Calculated properties

[optPBE-vdW] MgIrGe (space group P4/nmm, no. 129): density of states within about 0.4 eV of the Fermi level = 0.385 states/eV per atom
[r2SCAN] Ca3Al4Sn2 (space group P31m), neutral Al vacancy (9-fold site), 54-atom cell: mean outward shift of the defect site's first shell of neighbours = -0.080 Å, largest shift of a host atom = 0.375 Å
[HSE06] Sc3AgAu2Al3 (space group P31c, no. 159): volume = 18.5 Å³/atom
[PBEsol] (11-20) CoCu5Sn6 surface (space group R-3, no. 148), 10.6 Å thick layer: theoretical band gap = 0.00 eV
[HSE12s] L-Mg2NF: onset of strong absorption (10 per μm) = 4.873 eV, reflectance at 589 nm = 8.337 %, refractive index at 589 nm = 1.812, extinction coefficient at 589 nm = 0.000, refractive index at 193 nm = 2.100, extinction coefficient at 193 nm = 0.325
[HSE06] Hf2AlB6 (space group P6/mmm), (10-10) surface, 13.9 Å film (remark: doubtful: it includes the strain energy of another functional's geometry): surface energy = 3.56 J/m2
[r2SCAN] CaSi2 (calcium disilicide) (space group I4_1/amd, no. 141), substitutional Ba impurity at the Ca site (Ba_{Ca}), 1-in-10 replacement: substitution energy = 0.39 eV
[r2SCAN+SOC] Ta5As2P3 (space group P-6m2, no. 187), substitutional Si impurity at the As site (Si_{As}), 1-in-6 replacement (remark: doubtful): density of states within about 0.4 eV of the Fermi level = 0.265 states/eV per atom